Calculated properties

According to DFT-r2SCAN, NiZr2SiP (P6_3/mmc) has a magnitude of C_Q(Ni) of 7.98 MHz, a maximum nickel nuclear quadrupole resonance (NQR) frequency of 3.99 MHz, an electric field gradient V_zz at Si of 1.91 ×10²¹ V/m², a Si-site field-gradient asymmetry parameter of 0.00, an electric field gradient V_zz at P of 1.84 ×10²¹ V/m² and a P-site field-gradient asymmetry parameter of 0.00.
According to r2SCAN+rVV10, TaBa2O4 (I4/mmm) has a magnitude of C_Q(Ta) of 1154 MHz and a maximum tantalum nuclear quadrupole resonance (NQR) frequency of 247 MHz.
According to DFT-r2SCAN, Cs2Pt(IO3)6 (R-3) has a magnitude of C_Q(I) of 895 MHz and a maximum iodine nuclear quadrupole resonance (NQR) frequency of 263 MHz.
At the DFT-r2SCAN level, SrSc2Ga4 (Immm) shows a magnitude of C_Q(Sc) of 8.43 MHz and a maximum scandium nuclear quadrupole resonance (NQR) frequency of 1.80 MHz.
According to r2SCAN+rVV10, SrH2Cl2 (C2/m) has a magnitude of C_Q(H) of 0.224 MHz, a maximum hydrogen nuclear quadrupole resonance (NQR) frequency of 0.169 MHz, an electric field gradient V_zz at Cl of -1.73 ×10²¹ V/m², a Cl-site field-gradient asymmetry parameter of 0.02, a magnitude of C_Q(Cl) of 3.42 MHz and a maximum chlorine nuclear quadrupole resonance (NQR) frequency of 1.71 MHz.
At the r2SCAN+rVV10 level, C7H9NOS (P2_1/c) shows a magnitude of C_Q(N) of 3.92 MHz, a maximum nitrogen nuclear quadrupole resonance (NQR) frequency of 3.50 MHz, an electric field gradient V_zz at S of -21.2 ×10²¹ V/m², a S-site field-gradient asymmetry parameter of 0.25, a magnitude of C_Q(S) of 35.5 MHz and a maximum sulfur nuclear quadrupole resonance (NQR) frequency of 18.0 MHz.
At the r2SCAN+rVV10 level, K2LaCl5 (Pnma) shows a magnitude of C_Q(La) of 32.2 MHz and a maximum lanthanum nuclear quadrupole resonance (NQR) frequency of 6.44 MHz.
At the r2SCAN+rVV10 level, ordered K0.5Li0.5IBr3 (P1) shows a magnitude of C_Q(Li) of 0.089 MHz and a maximum lithium nuclear quadrupole resonance (NQR) frequency of 0.046 MHz.